First-principles data

Calculations on Cs2PtC2(10-10) with a hexagonal La(0001) overlayer with r2SCAN+rVV10 yield a shortest nearest-neighbor distance across the interface of 2.80 Å and an interfacial dipole shift of 2.03 eV. Calculations on InGaZnO4(11-20) with a Mo2C(010) overlayer with r2SCAN+rVV10 yield a shortest nearest-neighbor distance across the interface of 2.06 Å and an interfacial dipole shift of 0.45 eV. With r2SCAN+rVV10, we obtain for SrZn2As2(0001) with a Rh(111) overlayer a shortest nearest-neighbor distance across the interface of 2.41 Å and an interfacial dipole shift of 1.10 eV. With r2SCAN+rVV10, we obtain for rhombohedral GeTe(11-20) with a Zr(10-11) overlayer a shortest nearest-neighbor distance across the interface of 2.73 Å and an interfacial dipole shift of -0.55 eV. With r2SCAN+rVV10, we obtain for P63/mmc Co(0001) on P-4m2 CdZnTe2(100) [zincblende (110)] a shortest nearest-neighbor distance across the interface of 2.44 Å and an interfacial dipole shift of 0.80 eV. With r2SCAN+rVV10, we obtain for KH(100) with a Cu3Al(001) overlayer a shortest nearest-neighbor distance across the interface of 1.74 Å and an interfacial dipole shift of 3.91 eV. Calculations on Pn-3m SiC2N4(100) on R3m Ga3PO7(11-20) with r2SCAN+rVV10 yield a shortest nearest-neighbor distance across the interface of 1.66 Å. Calculations on cubic LaAlO3(110) with a LuRh2(110) overlayer with r2SCAN+rVV10 yield a shortest nearest-neighbor distance across the interface of 2.14 Å and an interfacial dipole shift of 0.89 eV. Calculations on cubic ZrO2(110) with a Ti2O(0001) overlayer with r2SCAN+rVV10 yield a shortest nearest-neighbor distance across the interface of 2.03 Å and an interfacial dipole shift of 2.64 eV. Calculations on Zn2SnO4(100) [spinel (110)] with a TiSi(110) overlayer with r2SCAN+rVV10 yield a shortest nearest-neighbor distance across the interface of 1.70 Å and an interfacial dipole shift of -0.77 eV. With r2SCAN+rVV10, we obtain for SiO2(001) [P41212] with a NdNbO4(110) overlayer a shortest nearest-neighbor distance across the interface of 1.61 Å. With r2SCAN+rVV10, we obtain for P4/mbm Nb3Si2(100) on I-42d CdGeAs2(110) a shortest nearest-neighbor distance across the interface of 2.42 Å and an interfacial dipole shift of -1.41 eV. With r2SCAN+rVV10, we obtain for Ge(100) with a monoclinic MoO2(010) overlayer a shortest nearest-neighbor distance across the interface of 1.86 Å and an interfacial dipole shift of 1.50 eV. Calculations on Ag2ZnSnS4(103) with a Ta2AlC(0001) overlayer with r2SCAN+rVV10 yield a shortest nearest-neighbor distance across the interface of 2.41 Å and an interfacial dipole shift of -0.54 eV. With r2SCAN+rVV10, we obtain for NaInS2(10-14) with a Rh(110) overlayer a shortest nearest-neighbor distance across the interface of 2.31 Å and an interfacial dipole shift of 0.76 eV. Calculations on cubic C(110) with an YF3(010) overlayer with r2SCAN+rVV10 yield a shortest nearest-neighbor distance across the interface of 2.68 Å. With r2SCAN+rVV10, we obtain for P63/mmc WB2(0001) on P4/nbm BaAl2Te4(100) a shortest nearest-neighbor distance across the interface of 2.54 Å and an interfacial dipole shift of 0.18 eV. With r2SCAN+rVV10, we obtain for NaBiO3(0001) with a TiSb2(112) overlayer a shortest nearest-neighbor distance across the interface of 1.68 Å and an interfacial dipole shift of 1.07 eV. With r2SCAN+rVV10, we obtain for SiO2(100) [P41212] with a Nb3Se4(10-10) overlayer a shortest nearest-neighbor distance across the interface of 1.95 Å. Calculations on K2HgO2(110) with a TbHg(110) overlayer with r2SCAN+rVV10 yield a shortest nearest-neighbor distance across the interface of 2.06 Å and an interfacial dipole shift of 1.73 eV. With r2SCAN+rVV10, we obtain for BaZrO3(100) with a ZrNi3(10-10) overlayer a shortest nearest-neighbor distance across the interface of 2.03 Å and an interfacial dipole shift of 1.13 eV. Calculations on SrWO4(112) with a Ni2Si(100) overlayer with r2SCAN+rVV10 yield a shortest nearest-neighbor distance across the interface of 1.92 Å and an interfacial dipole shift of 0.86 eV. With r2SCAN+rVV10, we obtain for cubic CdS(110) with a Ti5Se4(110) overlayer a shortest nearest-neighbor distance across the interface of 2.48 Å and an interfacial dipole shift of -0.87 eV. Calculations on ScAlN2(010) [wurtzite (10-10)] with a ZrSiSe(001) overlayer with r2SCAN+rVV10 yield a shortest nearest-neighbor distance across the interface of 2.87 Å and an interfacial dipole shift of 1.20 eV.